## InGaZnO₄ in a low-density amorphous state at 5.24 g/cm³, O atom (neighbours In at 2.11 Å (which has 4 O), In at 2.14 Å (4 O), In at 2.20 Å (5 O), In at 2.32 Å (6 O); 3.58 Å from the defect) at an O vacancy with one H 4.1 Å away (charge 0; as H on metal; the missing O was bonded to 2 In and 1 Zn; the metals nearest to the vacant site are In at 1.8 Å, In at 1.9 Å, Zn at 2.2 Å, Zn at 2.5 Å and In at 3.5 Å)
HSE06 on r2SCAN geometries results
remark: a learned potential made the glass; this form is never the stable one in HSE06
s-projected atomic spin population (PAW sphere): 0.005 electrons
α minus β p-electron population in the atom's PAW sphere: 0.041 electrons

## a-GaZnO (Ga:Zn = 1:2), Zn atom (neighbours O at 1.95, 1.97, 1.97, 2.12 and 2.37 Å; nearest metal Zn at 2.69 Å; 4.79 Å from the defect) at an O vacancy holding one H (charge 0; as H on metal; the missing O was bonded to 1 Ga and 2 Zn; nearest metals Zn at 1.2 Å, Ga at 1.7 Å, Zn at 2.5 Å, Zn at 3.3 Å and Ga at 3.4 Å)
HSE06 on r2SCAN geometries results
remark: a learned potential made the glass; it may ionize in a larger cell; this form is never the stable one in HSE06
s-projected atomic spin population (PAW sphere): 0.004 electrons
α minus β p-electron population in the atom's PAW sphere: 0.003 electrons
atomic d spin population ρd within the PAW radius: 0.002 electrons

## a-InZnO (In:Zn = 2:1), H atom (neighbours Zn at 1.66 Å (which has 4 O), Zn at 1.91 Å (4 O), In at 2.35 Å (4 O); nearest O at 2.60 and 2.82 Å) at an O vacancy holding one H (charge 0; as H on metal; the missing O was bonded to 2 In and 1 Zn; nearest metals In at 2.1 Å, In at 2.2 Å, Zn at 2.8 Å, In at 3.5 Å and Zn at 3.7 Å)
r2SCAN meta-GGA results
remark: a learned potential made the glass; it may ionize in a larger cell; this form is never the stable one in HSE06
s-projected atomic spin population (PAW sphere): 0.009 electrons

## a-GaZnO (Ga:Zn = 1:5), Zn atom (neighbours O at 1.95, 1.96 and 1.98 Å; nearest metal Zn at 2.70 Å; 2.43 Å from the defect) at an O vacancy holding one H (charge 0; as H on metal; the missing O was bonded to 4 Zn; nearest metals Zn at 1.8 Å, Zn at 1.9 Å, Zn at 2.1 Å, Zn at 2.4 Å and Zn at 3.6 Å)
LAK on r2SCAN geometries results
remark: a learned potential made the glass; this form is never the stable one in HSE06
s-projected atomic spin population (PAW sphere): 0.027 electrons
α minus β p-electron population in the atom's PAW sphere: 0.036 electrons
atomic d spin population ρd within the PAW radius: 0.017 electrons